Calculations on the reaction SiH3CH3(g) → SiH3* + CH3* (dissociative adsorption) at the two atoms of one dimer (bare Si and bare Si) on otherwise hydrogen-covered silicon (001)-(2×1) surface (2.36 nm² cell) with transition-state theory on RPBE//r2SCAN+rVV10 (remark: r2SCAN+rVV10 missed its lab check on barriers) yield a log10 of the reaction rate per free site in s⁻¹ from the gas at 1 Torr and 400 °C of -8.8, a log10 of the reaction rate per free site in s⁻¹ from the gas at 1 Torr and 600 °C of -6.3, a log10 of the reaction rate per free site in s⁻¹ from the gas at 1 Torr and 800 °C of -4.6 and a log10 of the reaction rate per free site in s⁻¹ from the gas at 1 Torr and 1000 °C of -3.5.
With transition-state theory on r2SCAN+rVV10, we obtain for the etch step (*O)3SiH + HCl(g) → (*O)3SiCl + H2(g) (HCl replacing H) on low-cristobalite SiO₂(101) carrying 4.9 single silanol (≡Si–OH) sites per nm² (1.63 nm² cell) (remark: this method missed its lab check on barriers) a log10 of the reaction rate per free site in s⁻¹ from the gas phase at 1 Torr and 25 °C of -18.6, a log10 of the reaction rate per free site in s⁻¹ from the gas phase at 1 Torr and 250 °C of -9.5, a log10 of the reaction rate per free site in s⁻¹ from the gas phase at 1 Torr and 600 °C of -4.6, a log10 of the rate constant in s⁻¹ for reaction from the adsorbed state at 25 °C of -16.4, a log10 of the rate constant in s⁻¹ for reaction from the adsorbed state at 250 °C of -4.1 and a log10 of the rate constant in s⁻¹ for reaction from the adsorbed state at 600 °C of 2.5.